Calculated properties

According to HSE06, a neutral In vacancy (VIn) (site 3 of 4) in scandium indium gallium nitride (ScIn₄GaN₆) in Cm, monoclinic (36-atom supercell) has a mean outward NN displacement Δr around the defect of 0.161 angstrom and a maximum atomic displacement in the host lattice of 0.237 angstrom.
At the HSE06 level, a (001)-oriented surface of HfGeO₄ in P2₁2₁2, orthorhombic (film thickness 11.0 Å) shows an IP of 5.2 eV.
According to r2SCAN, a neutral In vacancy (VIn) (site 1 of 2) in In₂Ga₃P₄Sb in P1, triclinic (supercell size: 30 atoms, reference: pure elements) (remark: doubtful) has a formation enthalpy of 3.8 eV.
According to r2SCAN, a Co dopant on a Ca site (CoCa) in cubic CaSiO₃ perovskite (12.5% Co substitution) (remark: doubtful: the cell's symmetry or starting geometry may have kept it from a lower structure) has a maximum site-projected spin moment of 2.741 μB.
According to HSE06, a Pb dopant on an Ag site (PbAg) (3-fold site) in Ag₄TeO₄S in P2₁3, cubic (1 out of 16) has a substitution energy E_sub of -0.1 eV.
According to r2SCAN, Si substituting for As (site 1 of 2) in Ga5N2As2Sb in R3m (1 in 8) has a substitution energy E_sub of 1.2 eV.
At the B1WC level, CaI2 in R-3m shows a theoretical widest band gap in the vicinity of the Fermi level of 4.548 eV and a theoretical HOMO-LUMO energy gap ΔEHL of 4.548 eV. Measurements on CaI2 (P-3m1) find a band gap of 6.0 eV.
According to BEEF-vdW, a neutral Pb-on-Cd antisite in a sheet of Pb3CdSSe3 (32-atom cell) has a theoretical widest band gap in the vicinity of the Fermi level of 1.277 eV and a theoretical HOMO-LUMO energy gap ΔEHL of 1.277 eV.
At the PBEsol level, a (010)-oriented surface of potassium lanthanum fluoride (K₃LaF₆) in C2/m, monoclinic (film thickness 10.0 Å) shows a theoretical minimum direct band gap of 5.369 eV.
According to PBEsol, a (101)-oriented surface of WFe₅Al₄ intermetallic in P4/mmm, tetragonal (film thickness 11.3 Å) has a surface energy per unit area of 2.8 J m-2.
According to PBEsol, a Hf dopant on a Zr site (HfZr) in YZrZn intermetallic in Cmcm, orthorhombic (1 out of 12) has a mean density of states in a window of roughly ±0.4 eV centred on EF of 0.828 states/eV per atom.
At the HSE06 level, a (010)-oriented surface of Cd₂Hg₂STe₃ in Cm, monoclinic (film thickness 9.0 Å) shows a theoretical minimum direct band gap of 1.698 eV.